Computed values

crystal	symmetry	functional	result
Bi3Ni18AsS16	I4/mmm	r2SCAN meta-GGA	As 4s orbital occupancy per atom 1.7; As 4s-band center vs. EF (occupied states) -12.33 eV; As 4p orbital occupancy per atom 3.7; As 4p-band center vs. EF (occupied states) -4.92 eV; S 3p orbital occupancy per atom 4.6; S 3p-band center vs. EF (occupied states) -5.25 eV
Pt6SnGe	P4/mmm	r2SCAN meta-GGA	Ge 4s orbital occupancy per atom 1.6; Ge 4s-band center vs. EF (occupied states) -9.34 eV; Ge 4p orbital occupancy per atom 2.5; Ge 4p-band center vs. EF (occupied states) -5.73 eV
RbCuBr2F	P21/m	r²SCAN+U+rVV10	F 2p orbital occupancy per atom 5.7; centroid of the occupied F 2p PDOS (E_VBM = 0) -3.09 eV
Sr2PtSb2	C2/m	r²SCAN+rVV10	Pt 5d orbital occupancy per atom 9.3; Pt 5d-band center vs. EF (occupied states) -3.17 eV; Sb 5s orbital occupancy per atom 1.7; Sb 5s-band center vs. EF (occupied states) -9.70 eV; Sb 5p orbital occupancy per atom 4.2; Sb 5p-band center vs. EF (occupied states) -2.83 eV
Zr4Rh7Ga6	Im-3m	r2SCAN meta-GGA	Ga 4p orbital occupancy per atom 2.3; Ga 4p-band center vs. EF (occupied states) -2.98 eV
CH8BLiN2O	C2/c	r²SCAN+rVV10	N 2p orbital occupancy per atom 4.2; centroid of the occupied N 2p PDOS (E_VBM = 0) -4.63 eV; H 1s orbital occupancy per atom 0.8; centroid of the occupied H 1s PDOS (E_VBM = 0) -3.82 eV
CuScSnTe3	Cmcm	r²SCAN+rVV10	Cu 3d orbital occupancy per atom 9.8; centroid of the occupied Cu 3d PDOS (E_VBM = 0) -2.69 eV; Sc 3d orbital occupancy per atom 1.8; centroid of the occupied Sc 3d PDOS (E_VBM = 0) -2.56 eV; Sn 5s orbital occupancy per atom 1.9; centroid of the occupied Sn 5s PDOS (E_VBM = 0) -6.54 eV
Rb2Hf(PO4)2	P-3	r2SCAN meta-GGA	Rb 4p orbital occupancy per atom 6.0; centroid of the occupied Rb 4p PDOS (E_VBM = 0) -8.56 eV; Hf 5d orbital occupancy per atom 1.7; centroid of the occupied Hf 5d PDOS (E_VBM = 0) -3.93 eV; P 3p orbital occupancy per atom 1.0; centroid of the occupied P 3p PDOS (E_VBM = 0) -4.71 eV
V2Ni8As	C2/m	r2SCAN meta-GGA	V 3d orbital occupancy per atom 3.9; V 3d-band center vs. EF (occupied states) -2.47 eV; Ni 3d orbital occupancy per atom 8.8; Ni 3d-band center vs. EF (occupied states) -2.20 eV; As 4s orbital occupancy per atom 1.7; As 4s-band center vs. EF (occupied states) -12.57 eV
K2ReOBr5	I4mm	r²SCAN+rVV10	K 3p orbital occupancy per atom 6.0; centroid of the occupied K 3p PDOS (E_VBM = 0) -13.53 eV; Re 5d orbital occupancy per atom 4.9; centroid of the occupied Re 5d PDOS (E_VBM = 0) -3.94 eV; O 2p orbital occupancy per atom 4.4; centroid of the occupied O 2p PDOS (E_VBM = 0) -5.66 eV
Zr2MnGa8	P4/mmm	r2SCAN meta-GGA	Zr 4d orbital occupancy per atom 3.3; Zr 4d-band center vs. EF (occupied states) -2.88 eV; Mn 3d orbital occupancy per atom 6.0; Mn 3d-band center vs. EF (occupied states) -2.27 eV; Ga 4s orbital occupancy per atom 1.1; Ga 4s-band center vs. EF (occupied states) -6.86 eV
KTlTeCl6	P-31c	r²SCAN+rVV10	K 3p orbital occupancy per atom 6.0; centroid of the occupied K 3p PDOS (E_VBM = 0) -12.34 eV; Tl 6s orbital occupancy per atom 2.0; centroid of the occupied Tl 6s PDOS (E_VBM = 0) -3.46 eV; Tl 6p orbital occupancy per atom 0.7; Te 5s orbital occupancy per atom 2.0
GdCo2In	Pmma	r2SCAN meta-GGA	Gd 5d orbital occupancy per atom 2.4; Gd 5d-band center vs. EF (occupied states) -2.51 eV; Gd 4f orbital occupancy per atom 7.0; Gd 4f-band center vs. EF (occupied states) -5.37 eV; Co 3d orbital occupancy per atom 7.7; Co 3d-band center vs. EF (occupied states) -2.78 eV
MgCo6AsP3	Amm2	r2SCAN meta-GGA	Co 3d orbital occupancy per atom 8.0; Co 3d-band center vs. EF (occupied states) -2.24 eV; As 4s orbital occupancy per atom 1.6; As 4s-band center vs. EF (occupied states) -12.50 eV; As 4p orbital occupancy per atom 3.8; As 4p-band center vs. EF (occupied states) -5.03 eV
Fe2CoAl	Pmmm	r2SCAN meta-GGA	Fe 3d orbital occupancy per atom 6.8; Fe 3d-band center vs. EF (occupied states) -2.64 eV; Co 3d orbital occupancy per atom 7.9; Co 3d-band center vs. EF (occupied states) -2.26 eV; Al 3p orbital occupancy per atom 2.6; Al 3p-band center vs. EF (occupied states) -3.99 eV
CaMgCrO4F	C2/c	r²SCAN+U	Cr 3d orbital occupancy per atom 3.9; centroid of the occupied Cr 3d PDOS (E_VBM = 0) -4.84 eV; O 2p orbital occupancy per atom 5.0; centroid of the occupied O 2p PDOS (E_VBM = 0) -3.87 eV; F 2p orbital occupancy per atom 5.8; centroid of the occupied F 2p PDOS (E_VBM = 0) -5.31 eV